Q: What does evGW0@r2SCAN give for AgK2Rb3Sb2 [R-3m, no. 166]?
A: The computed E_g^dir is 2.110 eV.

Task: estimate the DFT-PBEsol result for CdCs4Ge2Zn [C2/m, no. 12] (+3% equibiaxial strain in (001)).
Answer: computed E_g^dir 0.264 eV

Task: estimate the rVV10 result for C22H25Br2NO2S2Sn [P-1, no. 2].
Answer: computed E_g^dir 1.598 eV

Task: estimate the hybrid DFT (HSE06) result for CuHg2InS4 [Cm, no. 8] (-2.4% equibiaxial strain in (100)).
Answer: computed E_g^dir 0.643 eV

Task: estimate the hybrid DFT (HSE06) result for As5BGa2In2 [Cm, no. 8] (+1% [100] uniaxial strain).
Answer: computed E_g^dir 0.842 eV, E(ε) − E(0) 0.963 meV per atom and σ (uniaxial, tension positive) 1.321 GPa

Q: What does HSE06+D3 give for SSe7TiZr3 [P3m1, no. 156] (+3.6% equibiaxial strain in (0001))?
A: The computed E_g^dir is 0.895 eV, the E(ε) − E(0) is 26.28 meV per atom and the average in-plane stress (tensile positive) is 4.405 GPa.

Q: What does DFT-PBEsol give for Bi2O7Si2 [C2/m, no. 12] (+0.5% equibiaxial strain in (001))?
A: The computed E_g^dir is 2.304 eV.

Task: estimate the DD-r2SCANH result for InSe2 [P1].
Answer: computed E_g^dir 1.507 eV